| formula | symmetry | system | theory | remark | result |
|---|---|---|---|---|---|
| hydroxylated wurtzite ZnO(0001), with 5.6 bridging OH per nm² | - | F atom (bonded to Zn of the surface) of reacted ClF3 (split into ClF2 (on O and Zn) and F (on Zn)), coverage 0.92 per nm² | r2SCAN on r2SCAN+rVV10 geometries | the slab has an unscreened polarization field; other products may be lower | ground-state Bader charge of F -0.79 e; Bader charge of F with the core hole (hole charge included) -0.05 e; Bader electrons gained by the adsorbate upon core-hole creation (overestimates the charge transfer) 0.25 |
| gaseous SiMe2(iBu) | - | name: isobutyldimethylsilicon | G0W0@ωB97X-D3(BJ)//ωB97X-D3(BJ) | not checked against measurements | negative of the energy of occupied level 1 relative to vacuum, counted from the highest, degenerate levels grouped 7.4 eV; negative of the energy of occupied level 2 relative to vacuum, counted from the highest, degenerate levels grouped 10.3 eV; negative of the energy of occupied level 3 relative to vacuum, counted from the highest, degenerate levels grouped 10.9 eV; negative of the energy of occupied level 4 relative to vacuum, counted from the highest, degenerate levels grouped 11.8 eV; negative of the energy of occupied level 5 relative to vacuum, counted from the highest, degenerate levels grouped 11.8 eV; negative of the energy of occupied level 6 relative to vacuum, counted from the highest, degenerate levels grouped 12.4 eV |
| (CH3)2NNH2* decomposition to CH3N(CH2)NH2* + H* over Ir(111) in the presence of coadsorbed ethylcyclopentadienyl (EtCp) at 1.9 nm⁻² | - | A = 1.61 nm² | r2SCAN+rVV10//rev-vdW-DF2 | the same calculation in rev-vdW-DF2 missed its lab check on clean surfaces' barriers; any barrier to entering the layer is left out | apparent activation barrier, referenced to the gas-phase reactant -0.76 eV |
| isolated Ru adatom at the A step of stepped Ru(0001), the step having a square microfacet and Co in every third edge site | - | - | transition-state theory on PBEsol | the same calculation in r2SCAN+rVV10 missed its lab check on barriers; functionals disagree on its spin; the added element's arrangement is assumed | hop frequency per pathway for crossing the descending step at 25 °C 3e-05 s⁻¹; hop frequency per pathway for crossing the descending step at 100 °C 0.078 s⁻¹; hop frequency per pathway for crossing the descending step at 250 °C 620 s⁻¹; hop frequency per pathway for crossing the descending step at 400 °C 90000 s⁻¹ |
| gas-phase reaction Mo(CO)5 + SiH(OSiH3)3 → MoH(Si(OSiH3)3)(CO)5 | - | second reactant: a molecular model of a hydride; surface modeled: silica | ωB97X-D3(BJ) | - | atomic charge of Mo in the first reactant from Hirshfeld population analysis 0.27 e; H–Si bond length (reacting bond, second reactant) 1.47 Å; second-reactant Mayer bond order for the H–Si bond that undergoes reaction 0.97 |
| (111) face of bare palladium | - | ordered monolayer of the amine C18H39N (R-NH2 → RNH2*, R = octadecyl), molecular coverage 3.81 nm⁻², 1 per periodic cell | rev-vdW-DF2 | not checked against measurements; r2SCAN+rVV10's magnetism here may be an artefact | reaction energy per molecule relative to the uncoated surface and gas-phase molecules (negative = favorable) -2.47 eV; monolayer formation energy per unit area from the uncoated surface and the gas (negative if favourable) -9.4 eV/nm²; work function of the bare surface 5.63 eV |
| β-gallium(III) oxide | C2/m, monoclinic | complex formed by an oxygen vacancy and a calcium atom occupying a gallium lattice site, CN(O site) = 3 Ga at 1.91 Å on average, CN(Ga site) = 6 O at 2.00 Å on average, total moment 1 μ_B in the +2 charge state and 0 μ_B in the +1 charge state, using the metastable structure of the +2 charge state | DFT-HSE06 | the host also self-traps holes; such barriers missed their lab check, and real ones can be far lower | E_b,p (classical, CC diagram, q = +1 before capture) 0.17 eV |
| copper at the coherent Rh(111)//Ru(0001) interphase boundary | - | 0.75 nm² of interface per solute atom, supercell with 1:1 surface cells, rotation angle 0°, in-plane strains in Ru of -0.6% and -0.6% | RPBE | the same calculation in r2SCAN missed its lab check; an idealized interface, with no sites tried inside the Ru; the conductor would break within itself first | Rice-Wang strengthening energy per solute atom (positive = strengthening, negative = embrittling), solute remaining on the Rh surface -0.31 eV |
| hydroxylated α-Al2O3(0001) (15.3 bridging OH/nm²) | - | surface O atom (bonded to H and 2 Al, and to Al of the adsorbate; 0.1 Å above the adsorbate-free surface's top heavy atom) beside the adsorbed product of the step O-H* + O-AlBr2* → (O)2AlBr* + HBr (earlier: AlBr3 monomer binds at O-H and loses Br as HBr), at a coverage of 0.73/nm² | r2SCAN ΔSCF on r2SCAN+rVV10 geometries | its lab check passed, but had no case like this; the product may have lower forms | BE(O 1s) relative to E_vac of the surface prior to adsorption (single-line experimental calibration) 537.06 eV; E_B(O 1s) − E_B(substrate O 1s) 2.82 eV; initial-state component of the O 1s binding energy shift with respect to the substrate line 2.05 eV; screening component of the substrate-referenced oxygen 1s binding-energy shift 0.77 eV |
| the reaction chd* → cyclo[CH2CHCHCHCHCH]* + H* on Si/Ti-terminated C54-TiSi2(131) (axes a < b < c) | - | chd: 1,3-cyclohexadiene | harmonic transition-state theory on rev-vdW-DF2 | this method missed its lab check on barriers | log10(k_f/s⁻¹) at 200 °C 7.9; log10(k_f/s⁻¹) at 300 °C 8.7; log10(k_f/s⁻¹) at 400 °C 9.3; log10(k_rev/s⁻¹) at 300 °C, per site at unit coverages 9.2; log10 of the reaction probability per gas-surface collision at 300 °C 0.0 |
| (110) face of bare molybdenum | - | ordered monolayer of the alcohol C8H18O (R-OH → RO* + ½ H2, R = octyl) | BEEF-vdW on rev-vdW-DF2 geometries | not checked against measurements; a small difference, which magnifies errors | energy change per molecule added on taking the packing density from 3.58 to 4.09 per nm² (negative if energy is released) -2.0 eV; energy change per molecule added on taking the packing density from 4.09 to 4.77 per nm² (negative if energy is released) -1.4 eV |
| the reaction NH3* → NH2* + H* on Rh(111) precovered with 1.9 (MeCp) per nm² | - | 1.57 nm² cell | harmonic transition-state theory on rev-vdW-DF2 | this method missed its lab check on clean surfaces' barriers | log10(k_f/s⁻¹) at 200 °C 1.7; log10(k_f/s⁻¹) at 300 °C 3.7; log10(k_f/s⁻¹) at 400 °C 5.1; log10(k_rev/s⁻¹) at 300 °C, per site at unit coverages 4.1; common logarithm of the reaction probability per surface collision from the gas phase at 300 °C, layer blocking not included -4.8 |